## hexagonal La2O3 in P-3m1, Al on La's site next to Hf on La's site, charge -1, C1 symmetry, atom: the defect's Al, with 4 O, 1 Hf and 1 La as neighbours
r²SCAN results
ω$_{E}$ (stiffest axis, all other atoms clamped): 541 1/cm
middle principal Einstein frequency of the atom with the rest of the lattice held fixed: 513 1/cm
single-atom vibrational frequency in the softest direction with all other atoms frozen: 432 1/cm